Calculated properties

At the PBEsol ΔSCF on r2SCAN+rVV10 geometries level, a surface Ta atom (bonded to 5 N, and to Cl and W of the adsorbate; 0.4 Å below the adsorbate-free surface's top heavy atom; one of 2 alike) beside intact adsorbed WCl5 on bare cubic TaN(100), distorted (coverage 0.65 per nm²) (remark: its lab check passed, but had no case like this; the thin slab distorts; the surface is metastable, as it has a lower form; the slab is probably too thin, so it may be 0.4 eV off; its calibration, in a metal, may not carry over) shows a Ta 4f7/2 BE (vs. E_F, one-point calibration to experiment) of 23.86 eV.

According to PBEsol ΔSCF on r2SCAN+rVV10 geometries, a surface Ta atom (bonded to 10 Ta, and to Si of the adsorbate; level with the adsorbate-free surface's top heavy atom) beside reacted SiMe3Cl (split into C3H9Si (on Ta) and Cl (on Ta)) on bare Ta(110) (coverage 0.81 per nm²) (remark: its lab check passed, but had no case like this; other products may be lower) has a Ta 4f7/2 BE (vs. E_F, one-point calibration to experiment) of 21.85 eV and a XPS chemical shift of Ta 4f7/2 from the substrate component of 0.29 eV.

According to PBEsol ΔSCF on r2SCAN+rVV10 geometries, a Ta atom (in C6H19N3OTa; bonded to 3 N and O, and to 2 O of the surface) of the adsorbed product of the step O-Ta(NMe2)4* + H2O → O-Ta(NMe2)3(OH)* + HNMe2 (earlier: Ta(NMe2)5 binds at O-H and loses NMe2 as HNMe2) on a-Ta2O5 (4.7 OH/nm²) (θ = 0.79 nm⁻²) (remark: its lab check passed, but had no case like this; one small patch, and a learned potential made the glass; the surface is metastable, as it has a lower form; its calibration, in a metal, may not carry over; the product may have lower forms; less sure for a transition metal in a compound) has a BE(Ta 4f7/2) relative to E_vac of the surface prior to adsorption (single-line experimental calibration) of 29.26 eV.

At the r2SCAN ΔSCF on r2SCAN+rVV10 geometries level, a Ta atom (bonded to H and 5 Cl) of intact adsorbed TaCl5 on (2×1)-reconstructed Si0.5Ge0.5(100) with each dimer atom capped by a single H (θ = 0.82 nm⁻²) (remark: its lab check passed, but had no case like this; one random arrangement of the alloy; its calibration, in a metal, may not carry over; less sure, as electrons probably drifted into a level that the hole pulls down; less sure for a transition metal in a compound) shows a BE(Ta 4f7/2) relative to E_vac of the surface prior to adsorption (single-line experimental calibration) of 31.50 eV.

According to RPBE ΔSCF on r2SCAN+rVV10 geometries, a Ta atom (bonded to 5 F, and to Mo of the surface) of intact adsorbed TaF5 on pristine molybdenum (110) substrate (θ = 0.89 nm⁻²) (remark: its lab check passed, but had no case like this; partly dissociated, with a bond stretched by over 18%; its calibration, in a metal, may not carry over; less sure for a transition metal in a compound) has a Ta 4f7/2 BE (vs. E_F, one-point calibration to experiment) of 24.65 eV.

According to HSE06 ΔSCF on r2SCAN+rVV10 geometries, a Ta atom (bonded to 5 Cl, and to O of the surface) of intact adsorbed TaCl5 on clean monoclinic HfO2(001) slab (θ = 0.95 nm⁻²) (remark: its lab check passed, but had no case like this; the surface is metastable, as it has a lower form; its calibration, in a metal, may not carry over; at best metastable, as a reacted form is lower; less sure for a transition metal in a compound) has a BE(Ta 4f7/2) relative to E_vac of the surface prior to adsorption (single-line experimental calibration) of 32.66 eV.

At the PBEsol ΔSCF on r2SCAN+rVV10 geometries level, a Ta atom (in C12H29N3Ta; bonded to 3 N, and to 2 O of the surface) of the adsorbed product of the step O-H* + Ta(NtBu)(NEt2)3 → O-Ta(NtBu)(NEt2)2* + HNEt2 on a-InGaZnO4 (6.9 OH/nm²) (θ = 0.86 nm⁻²) (remark: its lab check passed, but had no case like this; one small patch, and a learned potential made the glass; the surface is metastable, as it has a lower form; its calibration, in a metal, may not carry over; the product may have lower forms; less sure for a transition metal in a compound) shows a BE(Ta 4f7/2) relative to E_vac of the surface prior to adsorption (single-line experimental calibration) of 28.50 eV.